Computed values

* PdCo2La5 (space group I4/mcm): r²SCAN largest spin moment within a sphere 0.66 μB
* Al2Ir2FeTi2Mg (space group P-4m2): r²SCAN largest spin moment within a sphere 2.23 μB